Calculated properties

FeBi<sub>2</sub>SnO<sub>6</sub> in P2<sub>1</sub>/c / PBEsol / polycrystalline shear modulus in the Voigt-Reuss-Hill approximation 51.79 GPa / E<sub>VRH</sub> 139.5 GPa / largest atomic spin magnetic moment 3.408 μ_B / Poisson's ratio (Voigt–Reuss–Hill average) 0.347 / polycrystalline longitudinal sound velocity 4.971 km/s / shear sound speed (polycrystalline) 2.408 km/s
ordered GeS<sub>0.2</sub>Se<sub>0.6</sub>Te<sub>0.2</sub> in R3m / PET-OMat-S (machine-learned potential) / polycrystalline shear modulus in the Voigt-Reuss-Hill approximation 18.91 GPa / E<sub>VRH</sub> 47.79 GPa / stiffness matrix element C11 77.94 GPa / stiffness matrix element C12 23.97 GPa / stiffness matrix element C13 24.67 GPa / stiffness matrix element C33 31.61 GPa
ordered Ba<sub>0.5</sub>Sr<sub>0.5</sub>InAlTe<sub>4</sub> in P422 / PET-MAD-S 1.6+D3(BJ) (machine-learned potential) / polycrystalline shear modulus in the Voigt-Reuss-Hill approximation 14.90 GPa / E<sub>VRH</sub> 37.39 GPa / ω<sub>max</sub>(Γ) of the simulation cell 322.9 cm⁻¹ / alloy formation enthalpy from the P4/nbm parent compounds BaInAlTe<sub>4</sub> and SrInAlTe<sub>4</sub> 1.001 meV atom⁻¹ / Poisson's ratio (Voigt–Reuss–Hill average) 0.254 / polycrystalline longitudinal sound velocity 2.982 km/s
Rb<sub>2</sub>CaSn in Cmcm / PET-OMAD-S (machine-learned potential) / polycrystalline shear modulus in the Voigt-Reuss-Hill approximation 2.78 GPa / E<sub>VRH</sub> 7.58 GPa / ω<sub>max</sub>(Γ) of the simulation cell 225.3 cm⁻¹ / Poisson's ratio (Voigt–Reuss–Hill average) 0.364 / polycrystalline longitudinal sound velocity 2.146 km/s / shear sound speed (polycrystalline) 0.993 km/s
ordered CaAgAl<sub>0.5</sub>Ga<sub>2.5</sub> in Amm2 / PET-MAD-S 1.6 (machine-learned potential) / polycrystalline shear modulus in the Voigt-Reuss-Hill approximation 24.35 GPa / E<sub>VRH</sub> 64.34 GPa / ω<sub>max</sub>(Γ) of the simulation cell 331.9 cm⁻¹ / alloy formation enthalpy from the I4mm parent compounds CaAgGa<sub>3</sub> and CaAgAl<sub>3</sub> 19.39 meV atom⁻¹ / Poisson's ratio (Voigt–Reuss–Hill average) 0.321 / polycrystalline longitudinal sound velocity 4.097 km/s
ScZnIn in P6<sub>3</sub>mc / MACE-MPA-0 (machine-learned potential) / polycrystalline shear modulus in the Voigt-Reuss-Hill approximation 47.19 GPa / E<sub>VRH</sub> 116.2 GPa / stiffness matrix element C11 142.5 GPa / stiffness matrix element C12 45.02 GPa / stiffness matrix element C13 45.70 GPa / stiffness matrix element C33 98.94 GPa
Ti<sub>3</sub>InN in C2/m / PET-OMAD-S (machine-learned potential) / polycrystalline shear modulus in the Voigt-Reuss-Hill approximation 63.76 GPa / E<sub>VRH</sub> 164.2 GPa / Poisson's ratio (Voigt–Reuss–Hill average) 0.288 / polycrystalline longitudinal sound velocity 5.894 km/s / shear sound speed (polycrystalline) 3.218 km/s / Debye temperature Θ<sub>D</sub> from the average sound velocity 436.2 K
MnNb<sub>5</sub>Ge<sub>2</sub> in P-4m2 / PET-OMat-S (machine-learned potential) / polycrystalline shear modulus in the Voigt-Reuss-Hill approximation 72.11 GPa / E<sub>VRH</sub> 188.6 GPa / ω<sub>max</sub>(Γ) of the simulation cell 266.4 cm⁻¹ / alloy formation enthalpy from the Pm-3n parent compounds Mn<sub>3</sub>Ge and Nb<sub>3</sub>Ge 30.58 meV atom⁻¹ / Poisson's ratio (Voigt–Reuss–Hill average) 0.308 / polycrystalline longitudinal sound velocity 5.547 km/s